compound; space group; system; method; remark; result; expt.
germanium telluride; -; 2D slab; PET-MAD-S 1.6 (machine-learned potential); without LO-TO splitting; highest optical phonon frequency at Γ 196 1/cm; -
white tin (tin); -; ε_biax = -1% in the (001) plane; PW91; -; lowest Γ-point phonon frequency excluding acoustic modes (imaginary reported as negative) 50.75 1/cm; -
tin dioxide; P42/nmc, no. 137; -; mBJ; -; calculated bandgap energy 2.35 eV; SnO2 (rutile, P42/mnm): band gap = 3.5 eV
TaMo3S6Se2; Imm2; -2% uniaxial strain along [100]; GFN1-xTB (tight binding); -; calculated bandgap energy 0.00 eV; -
D023 Pd3Tl; -; ε_biax = +1.5% in the (110) plane; DFT-PBEsol; doubtful; electronic density of states near the Fermi level (within about 0.2 eV) 0.374 states/eV per atom; -
Pt3Cd3Ga2; Pmm2, no. 25; -; MACE-MPA-0 (machine-learned potential); -; lowest Γ-point phonon frequency excluding acoustic modes (imaginary reported as negative) 42.36 1/cm; -
SiGe; Cm, no. 8; [010], [001] shear strain component = +3%; DFT-PBE; -; "nearest-neighbor distance averaged over all atoms 2.402 angstrom; min. Si–1NN distance 2.364 angstrom; maximum first-shell Si–neighbour separation r_max 2.443 angstrom"; -
TaInS2; P-6m2; +1.5% uniaxial strain along [1-100]; DFT-PBE; -; "electronic density of states near the Fermi level (within about 0.2 eV) 0.317 states/eV per atom; average Fermi velocity 5.081 10⁵ m/s; elastic strain energy 1.927 meV per atom; stress along the uniaxial loading direction (positive for tension) 1.863 GPa"; -